First-principles data

| compound | case | theory | ionization potential [eV] |
|---|---|---|---|
| corundum-type gallium sesquioxide | (01-12) face, top layer O, then Ga, from the bulk band edges | hybrid DFT (HSE06) | 7.93 |